DFT results

According to PBE0-1/3, CsNa2Bi (Fm-3m) (on the lattice of CsNa2Sb) has a computed energy band gap of 1.72 eV.
At the PET-OMAD-S (machine-learned potential) level, monoclinic CuGeSiP3 (#8) shows a heat of formation of -0.17 eV per atom.